Computed values

According to linear response in r2SCAN, orthorhombic BaPd2In3 [No. 63] has an electron-phonon coupling λ of 0.51.

At the linear response in r2SCAN level, hexagonal Sc2InS [No. 194] (spin-orbit: if heavy) shows an electron-phonon coupling λ of 0.34.

According to linear response in PBEsol, rhombohedral In3Se4 [No. 166] has an electron-phonon coupling λ of 0.443.

According to linear response in r2SCAN, SrCoGa4 [Pmma] has an electron-phonon coupling λ of 0.44.

According to linear response in r2SCAN, orthorhombic Sr2Ag5Ga5 [No. 47] has an electron-phonon coupling λ of 0.65.

At the linear response in r2SCAN level, Ti2TcIn [P4/mmm] shows an electron-phonon coupling λ of 0.19.

At the linear response in r2SCAN level, orthorhombic Sc3ZrN4 [No. 65] shows an electron-phonon coupling λ of 0.28.

At the linear response in r2SCAN level, tetragonal MgPd2In3 [No. 115] (spin-orbit: if heavy) shows an electron-phonon coupling λ of 0.34.

According to linear response in r2SCAN, rhombohedral Ca3MgAl8 [No. 160] has an electron-phonon coupling λ of 0.43.

At the linear response in r2SCAN level, Zr6ON2 [Pnnm] shows an electron-phonon coupling λ of 0.625.

According to linear response in r2SCAN, trigonal MgTi2N3 [No. 164] has an electron-phonon coupling λ of 0.80.

According to linear response in r2SCAN, ScGe2 [Cmcm] has an electron-phonon coupling λ of 0.50.

According to linear response in r2SCAN, orthorhombic Zr3Co3Al [No. 63] has an electron-phonon coupling λ of 0.46.

At the linear response in r2SCAN level, tetragonal ordered Ti2Ga0.5Al2.5 [No. 83] (spin-orbit: if heavy) shows an electron-phonon coupling λ of 0.27.

According to linear response in PBEsol, orthorhombic Ba3ZnGa [No. 63] has an electron-phonon coupling λ of 0.37.

According to linear response in PBEsol, tetragonal Zr6PdZn [No. 139] has an electron-phonon coupling λ of 0.51.